{"compound": "MgAl₂O₄ in non-crystalline form", "system": "one H2 molecule, at one cell's bottleneck, in a ring of 2 Al, 2 Mg and 4 O atoms, centred 1.86 Å from the nearest atom of the undisturbed glass, closest contact H to O 1.84 Å", "method": "PBE0-D3(BJ) on r²SCAN+rVV10 geometries", "remark": "not checked against measurements; a learned potential made the glass", "activation energy of permeability (peak of the lowest-barrier path across the glass, gas-phase reference) [eV]": 1.41, "diffusion barrier (highest point on the lowest-barrier path through the glass, relative to the lowest-energy site) [eV]": 1.53}
{"compound": "inward diffusion of N at the stepped Rh(211) surface", "system": "the most weakly bound atom of an adsorbed layer of 9.9 N atoms/nm² (7 per cell), with the others left on the surface, from its most stable site on the surface to that up to 2.15 Å deep", "method": "rev-vdW-DF2 + harmonic transition-state theory", "remark": "not checked against measurements; metastable, as a structure with two adatoms bonded lies lower; a whole plane shifted sideways, so it may depend on the slab's size", "log10 k (k in s⁻¹) at 200 °C": 4.4, "log10 k (k in s⁻¹) at 300 °C": 5.9, "log10 k (k in s⁻¹) at 400 °C": 7.0}
{"compound": "bare bixbyite In2O3(111)", "system": "Zr atom (in Cl3Zr; bonded to 3 Cl, and to 3 O of the surface) of reacted ZrCl4 (split into Cl3Zr (on In and O) and Cl (on In)), coverage 0.56 per nm²", "method": "HSE06 ΔSCF on r²SCAN+rVV10 geometries", "remark": "its lab check passed, but had no case like this; its calibration, in a metal, may not carry over; other products may be lower; less sure for a transition metal in a compound", "Zr 3d5/2 core-level binding energy (CLBE, from the surface's pre-adsorption vacuum level, aligned to one measured peak) [eV]": 187.44}
{"compound": "bare AlN (101̄0) substrate", "system": "C atom (in C9H17HfN2; bonded to 3 H and N; 2.7 Å above the adsorbate-free surface's top heavy atom; one of 2 alike) of reacted HfCp(NMe2)3 (split into C9H17HfN2 (on Al and N) and C2H6N (on Al)), surface coverage 0.59 nm⁻²", "method": "r²SCAN on r²SCAN+rVV10 geometries", "remark": "other products may be lower", "Bader atomic charge q(C) in the electronic ground state [e]": 0.33, "net Bader charge of the core-ionized carbon atom, core-hole charge included [e]": -0.79, "Bader electron gain ΔN of the adsorbate in response to core ionization (overestimates the transferred charge)": 0.18}
{"compound": "stibnite antimony trisulfide", "space_group": "Pnma, No. 62", "system": "indium-for-antimony substitution (In_Sb), substitutional on Wyckoff letter c (multiplicity 4), sulfur coordination number 5, mean neighbour distance 2.70 Å", "method": "r²SCAN+rVV10 with HSE06 band edges", "zero-phonon energy for hole capture at a centre of charge -2 [eV]": 1.37, "relaxation energy for hole capture in charge state -2 [eV]": 0.41, "average phonon energy for hole capture in charge state -2 [meV]": 20, "lower bound to the Huang-Rhys S factor for hole capture at a centre in charge state -2": 20.5, "ΔE_b (classical, nonradiative hole capture, q = -2) [eV]": 0.57, "full width at half maximum of the emission band at 300 K for hole capture at charge -2 [eV]": 0.35}
{"compound": "O DB with two Al back bonds near the amorphous Al₂O₃/monolayer WSe₂ interface", "system": "1.3 Å into the amorphous Al2O3 from interface 1, total charge 0, reaction: O-H → bare O + H on a nearby anion", "method": "RPBE", "remark": "one path at one site in one model; may include a change elsewhere in the stack; not checked against measurements", "forward activation energy [eV]": 0.57, "backward barrier [eV]": 0.45, "reaction energy [eV]": 0.12}
{"compound": "theta-Al2O3", "space_group": "C2/m", "system": "Mg on Al's site next to Si on Al's site, in its lowest form at each charge", "method": "DD-r²SCAN", "remark": "the pair may not be bound; not checked against measurements", "(0/2-) transition level above the valence band [eV]": 7.95, "∂(ε(0/-2) − E_VBM)/∂P [meV/GPa]": 20, "pressure derivative of the (0/-2) level depth below the conduction-band minimum [meV/GPa]": 25}
{"compound": "amorphous In-Ga-Zn oxide (In:Ga:Zn = 2:1:3)", "system": "H atom (of a hydroxyl; nearest O at 0.967 and 2.56 Å; its O has Zn at 2.05 Å (which has 4 O), Zn at 2.13 Å (4 O), In at 2.29 Å (6 O)) at interstitial H (charge -1; as a hydroxyl; nearest metals Zn at 2.5 Å, Zn at 2.6 Å, In at 2.8 Å, Ga at 3.0 Å and In at 3.2 Å)", "method": "HSE06 on r²SCAN geometries", "remark": "such values missed their lab check, which had only other elements; a learned potential made the glass; it may ionize in a larger cell; metals trap two of the electrons, and in HSE06 such forms are almost never as stable as charge +1; includes a lasting rearrangement of the glass", "²H C_Q [MHz]": 0.303, "η_Q": 0.03}
{"compound": "Al(CH3CH(CH2)CH3)3 adsorbed on Al/Sc-terminated Al3Sc(111) precovered with 5.4 I per nm²", "system": "2.03 nm² cell", "method": "rev-vdW-DF2", "remark": "this method missed its lab check on clean surfaces; it binds differently on the clean surface", "shift in adsorption energy vs. the clean surface (positive if weaker) [eV]": 0.79}
{"compound": "dissociation of adsorbed CH₃OH into adsorbed CH₃O and H on Ir(100)", "method": "harmonic transition-state theory on optB88-vdW//rev-vdW-DF2", "remark": "the same calculation in rev-vdW-DF2 missed its lab check on barriers", "log10(k_f/s⁻¹) at 200 °C": 8.6, "log10(k_f/s⁻¹) at 300 °C": 9.2, "log10(k_f/s⁻¹) at 400 °C": 9.7, "log₁₀(k_−1/s⁻¹), reverse step, per site with θ = 1 for each reacting adsorbate, T = 300 °C": 5.0, "common logarithm of the reaction probability per molecule striking the surface from the gas at 300 °C": -0.7}
{"compound": "gas-phase dissociation YCl2(NEtMe) → YCl2 + NEtMe", "method": "CCSD(T)//ωB97X-D3(BJ)", "remark": "not checked against measurements", "BDE at 0 K [eV]": 3.89}
{"compound": "In-Ga-Zn oxide (amorphous, 4:2:3 metal atomic ratio)", "system": "In atom (neighbours O at 2.07, 2.12 and 2.20 Å; H at 1.91 Å; nearest metal Zn at 2.66 Å; 1.9 Å from the defect) with the most spin in its sphere at an O vacancy holding one H (charge 0; as H on metal; the missing O was bonded to 2 In and 1 Zn; nearest metals Zn at 1.9 Å, In at 1.9 Å, In at 2.9 Å, In at 2.9 Å and Ga at 3.2 Å)", "method": "HSE06 on r²SCAN geometries", "remark": "a learned potential made the glass; this form is never the stable one in HSE06", "integrated s spin density within the atom's PAW sphere [electrons]": 0.108, "p-projected spin density integrated over the atomic PAW sphere [electrons]": 0.089, "d spin density integrated over the atom's PAW sphere [electrons]": 0.011}